Simulation summary

At the PBEsol bands without spin level, cubic perovskite SrNbO3 (Pm-3m) (wavelength: 1064, mass: 1.27) shows a Drude plasma energy from the band structure of 4.27 eV, a plasma edge from the band structure of 1.94 eV, a real part of the dielectric function at 1064 nm from the band structure of -9.2 and an imaginary part of the dielectric function at 1064 nm from the band structure of 1.2.